Calculated properties

VNb8 in I4/mmm, No. 139
functional: DFT (PBEsol)
electronic density of states near the Fermi level (within about 0.4 eV): 1.405 states/eV per atom
Hill shear modulus: 30.06 GPa
Young's modulus (Voigt–Reuss–Hill average): 85.47 GPa
elastic constant C11: 262.6 GPa
elastic constant C12: 142.2 GPa
elastic constant C13: 140.0 GPa

AlGa2N2As in Imm2, No. 44, Mg substituting for Al (Mg_Al), 1 in 5
functional: hybrid DFT (HSE06)
remark: doubtful: it includes the strain energy of another functional's geometry
ΔE_sub: 0.03 eV

Au2Ni2Y2La in P-1, No. 2
functional: MACE-MPA-0 (machine-learned potential)
volume per atom: 22.4 Å3/atom

Ag2Pd5Sc(100) slab in I4/mmm, No. 139, 4.0 Å film
functional: WC
electronic density of states near the Fermi level (within about 0.2 eV): 0.435 states/eV per atom

TiMoC, (11-20) film, about 8 Å thick, with Al for the outermost Ti
functional: DFT (r2SCAN)
electronic density of states near the Fermi level (within about 0.2 eV): 0.732 states/eV per atom

Hf3Te2 in I4/mmm, sheet, 1 layer
functional: rVV10
cleaving energy: 0.54 J/m2

AlNiCo2 in P4/mmm, No. 123, neutral vacant Ni site (Va_Ni), 32-atom cell
functional: DFT (PBEsol)
average nearest-neighbor outward relaxation at the defect site: -0.028 Å
max. displacement of host atoms: 0.078 Å

Sc5BiTe4 in C2/m
functional: HSEsol
electronic density of states near the Fermi level (within about 0.4 eV): 0.522 states/eV per atom

Pt3SnSSe7 in P3m1, No. 156, neutral vacant Pt site (Va_Pt) (site 3 of 3), 48-atom cell
functional: r²SCAN+D3(BJ)
electronic density of states near the Fermi level (within about 0.4 eV): 0.273 states/eV per atom

Ta2BP in P63/mmc
functional: hybrid DFT (HSE06)
electronic density of states near the Fermi level (within about 0.2 eV): 0.172 states/eV per atom

ordered Cd0.5Zn0.5S0.75Te0.25 in P3m1, No. 156, Bi substituting for Te (Bi_Te) (next to 1 Cd and 3 Zn), 1 in 6
functional: SevenNet-0 (machine-learned potential)
ΔE_sub: 1.27 eV

Nb2W4Mo3 in P-3m1
functional: DFT (PBEsol)
formation enthalpy: -0.05 eV per atom

Fe in P6/mmm
functional: DFT (PBEsol)
magnetic moment: 0.00 μB per atom
measured: Fe (Im-3m): saturation moment per atom = 2.18 μB (mean moment per iron atom)

V2TiBaO8(10-10) slab in P-3m1, No. 164, 14.3 Å film
functional: DFT (PBEsol)
IP: 7.77 eV

TiP4 in C2/c, No. 15
functional: DFT (PBEsol)
electronic density of states near the Fermi level (within about 0.4 eV): 0.492 states/eV per atom

CdCu2GeS2Te2 in Fmm2, No. 42, neutral S self-interstitial (S_i), 32-atom cell, from the pure elements
functional: hybrid DFT (HSE06)
remark: doubtful: it includes the strain energy of another functional's geometry
energy of formation: 1.50 eV